{"compound": "reaction of TiBr4 with SiH2Cl2 to form Ti(SiHCl2)Br3 and HBr in the gas phase", "method": "ωB97M-V//ωB97X-D3(BJ)", "remark": "not checked against measurements", "enthalpy of reaction at 298 K [kJ/mol]": 144.9, "ΔG of reaction at 100 °C and 1 bar [kJ/mol]": 146.0, "ΔG of reaction at 200 °C and 1 bar [kJ/mol]": 147.2, "ΔG of reaction at 300 °C and 1 bar [kJ/mol]": 148.4, "ΔG of reaction at 400 °C and 1 bar [kJ/mol]": 149.6}